Calculated properties

According to DFT-r2SCAN, polar orthorhombic (Pca21) Hf₀.₅Zr₀.₅O₂ ((101)-oriented film at +1% epitaxial strain, biaxial, one Hf₁₆Zr₁₆O₆₄ special quasirandom structure, uniform switching through the Pbcm phase, oxygen ions passing through the cation planes) (remark: not checked against measurements) has a switching barrier of 180.3 meV per formula unit and a spontaneous polarization (half the charge switched along c) of 69.9 μC/cm².

At the HSE06 on r2SCAN+rVV10 geometries level, Zn-Hf co-doped wurtzite AlN with 16.7% Zn and 16.7% Hf on the cation sites ((0001) layer, +2% biaxial strain, one quasi-random Al₃₂Zn₈Hf₈N₄₈ structure, lowest polarization-inversion path found with no constraint on the path, 48 formula units) (remark: not checked against measurements) shows a switching barrier of 62.5 meV per formula unit.

According to DFT (LDA), Mg-Si co-doped wurtzite AlN with 8.33% Mg and 8.33% Si on the cation sites ((0001) layer, +3% biaxial strain, one quasi-random Al₄₀Mg₄Si₄N₄₈ structure, lowest polarization-inversion path found with no constraint on the path, 48 formula units) (remark: not checked against measurements) has a switching barrier of 71.5 meV per formula unit.

According to HSE06 on r2SCAN+rVV10 geometries, Zn-Zr co-doped wurtzite Al₀.₇₅Sc₀.₂₅N with 8.33% Zn and 8.33% Zr on the cation sites (stress-free, single Al₂₈Sc₁₂Zr₄Zn₄N₄₈ special quasirandom structure, lowest-barrier path found without constraints for polarization reversal in 48 formula units) (remark: not checked against measurements) has a switching barrier of 67.1 meV per formula unit.

According to HSE06 on r2SCAN+rVV10 geometries, vacancy-compensated La-doped Pca2₁ HfO₂ (La on 6.25% of cation sites, vacancies on 1.56% of O sites) with the dopants filling adjacent cation planes normal to b in turn (zero stress, Hf₃₀La₂O₆₃ supercell, homogeneous switching with the polar and spacer layers exchanging roles) (remark: not checked against measurements; may be too low, as this method's own top may lie elsewhere; another path to the same state is lower) has a switching barrier of 53.1 meV per formula unit.

At the HSE06 on r2SCAN+rVV10 geometries level, polar orthorhombic (Pca21) HfO2 with Sc on 6.25% of the cation sites and compensating vacancies on 1.56% of the O sites ((111) film at 0% biaxial strain, one quasi-random Hf30Sc2O63 cell, lowest unconstrained path found for polarization reversal in 32 formula units) (remark: not checked against measurements) shows a switching barrier of 40.2 meV per formula unit.

According to HSE06 on r2SCAN+rVV10 geometries, ZnO:S (wurtzite, 8.33% of anion sites substituted) (unstressed, Zn₄₈O₄₄S₄ simulation cell, polarization switching of 48 f.u. along the lowest unconstrained path identified) (remark: not checked against measurements) has a switching barrier of 55.8 meV per formula unit.

According to HSE06 on r2SCAN+rVV10 geometries, Ga-doped polar orthorhombic Hf₀.₂₅Zr₀.₇₅O₂ (Pca2₁) with Ga on 6.25% of cation sites and charge-compensating vacancies on 1.56% of O sites (stress-free, single Zr₂₃Hf₇Ga₂O₆₃ special quasirandom structure, lowest-barrier path found without constraints for polarization reversal in 32 formula units) (remark: not checked against measurements) has a switching barrier of 23.8 meV per formula unit.

According to DFT (LDA), polar orthorhombic (Pca21) ZrO2 with N on 3.12% of the anion sites and compensating vacancies on 1.56% of the O sites ((001) film at 0% biaxial strain, Zr32O61N2 cell, uniform polarization reversal through the tetragonal structure) (remark: not checked against measurements) has a switching barrier of 31.0 meV per formula unit, an energy of the reversed state relative to the start, with the dopants left in place of 12.2 meV per formula unit and a spontaneous polarization (half the charge switched along c) of 51.4 μC/cm².